Computed values

Compound  Space group  Functional  Result
C4H13N3NiO6V2  P-1  r2SCAN+rVV10  exfoliation energy 14.2 meV/Å²; exfoliation energy 14 meV/atom; layer ionisation energy 4.60 eV; layer electron affinity 2.85 eV
BaSrAs  P2_1/m  r2SCAN+rVV10  exfoliation energy 38.2 meV/Å²; exfoliation energy 237 meV/atom; layer states at Fermi level 0.91 per eV per atom; layer work function 2.94 eV; layer thickness between outermost nuclei 3.62 Å
Cu2Cd3Br8  C2/m  r2SCAN+rVV10  exfoliation energy 14.2 meV/Å²; exfoliation energy 60 meV/atom; layer ionisation energy 5.89 eV; layer electron affinity 3.64 eV; layer thickness between outermost nuclei 3.26 Å
CuNiS4  C2/c  r2SCAN+rVV10  exfoliation energy 18.2 meV/Å²; exfoliation energy 90 meV/atom; exfoliation energy without relaxing the layer 24.9 meV/Å²; layer states at Fermi level 0.51 per eV per atom; layer work function 5.15 eV